Simulation summary

## Ag2OF2 (space group C2/m)
r2SCAN results
largest spin moment within a sphere: 0.49 μB

## BiAu2Na4As (space group Amm2)
HSE06 results
calculated band gap: 0.7 eV

## HfCrAgS4 (space group P2)
r2SCAN results
volume: 21 Å³ per atom

## Y6Sb2AsSe3 (space group C2/m)
r2SCAN+rVV10 results
reflectance (450 nm): 30 %
reflectance (550 nm): 25 %
reflectance (633 nm): 20 %
reflectance (650 nm): 19 %